A substitutional Au atom (Au_{Si}) in Si (charge 0, spin 1/2, about C1 symmetry, nucleus: Si with 3 Si at 2.33 to 2.38 Å and 1 Au at 2.44 Å, 3.97 Å from the atom with the most spin) was studied in PBEsol on HSE06 geometries (remark: not the lowest state that a search found; the ground state is unsure), where its spin density integrated over the atom's Voronoi cell equals 0.120 electrons.
Within r²SCAN on HSE06 geometries, interstitial Ti in 4H-SiC in P63mc (4H polytype, charge +3, spin 1/2, about Cs symmetry, nucleus: Si with 4 C at 1.84 to 1.97 Å and 1 Ti at 2.54 Å, 2.54 Å from the atom with the most spin) (remark: a mean over unlike nuclei or directions) is found to have a spin density integrated over the atom's Voronoi cell of 0.019 electrons.